First-principles data

| Formula | Case | Functional | Remark | ΔE_B(O 1s) with respect to the pristine-film O average [eV] |
|---|---|---|---|---|
| low-density a-InGaZnO4 (ρ = 5.24 g/cm³) | O atom (neighbours Ga at 1.83 Å (which has 4 O), Zn at 1.90 Å (3 O), In at 2.07 Å (6 O); 2.95 Å from the defect) at an O vacancy holding one H (charge -1; as H on metal; the missing O was bonded to 2 Ga and 2 Zn; nearest metals Ga at 1.8 Å, Zn at 2.5 Å, Ga at 2.9 Å, In at 3.3 Å and Zn at 3.5 Å) | LAK ΔSCF on r2SCAN geometries | not checked against measurements; a learned potential made the glass; it may ionize in a larger cell; metals trap two of the electrons, and in HSE06 such forms are almost never as stable as charge +1; includes a lasting rearrangement of the glass; without the cell's charged background, about 0.2 eV higher per unit of positive charge | -0.54 |